Crystal	Case	Theory	Remark	¹⁷O QCC (C_Q) [MHz]
am-InGaZnO₄	O atom (bonded to 1 In and 2 Ga; 3.00 Å from the defect) at an O vacancy holding one H (charge +1; as H on metal; the missing O was bonded to 2 In and 1 Ga; nearest metals Ga at 1.9 Å, In at 2.1 Å, In at 2.7 Å, In at 3.5 Å and In at 3.6 Å)	HSE06 on r²SCAN geometries	such values missed their lab check; a learned potential made the glass	5.06